Computed values

Ru(0001), with a quarter layer of O in hcp hollows (2×2), band of the symmetric Ru-O stretch of O bonded to three Ru (mixed with the motion of the slab's own bonds; 4 modes per cell), cell covering 1.0 square nanometres
functional: r2SCAN+rVV10
remark: not checked against measurements
integrated IR absorption intensity per cell, polarised along the surface normal: 15 km/mol